Formula  Symmetry  Theory  Vzz(Nb) [×10²¹ V/m²]  Electric field gradient asymmetry η at the niobium nucleus  Absolute value of eQV_zz/h at the niobium nucleus [MHz]  Highest nuclear quadrupole resonance frequency of niobium [MHz]  Vzz(Co) [×10²¹ V/m²]  Electric field gradient asymmetry η at the cobalt nucleus
NbCoPt₂  P4/mmm, #123  r2SCAN meta-GGA  -3.10  0.00  24.0  4.00  -2.52  0.00